Pt3Ti2NiAl9 (R3) by DFT (PBEsol) => formation energy per atom -0.54 eV per atom
BaSrGa₂F₁₀ (No. 5) by hybrid DFT (HSE06) => formation energy per atom -3.35 eV per atom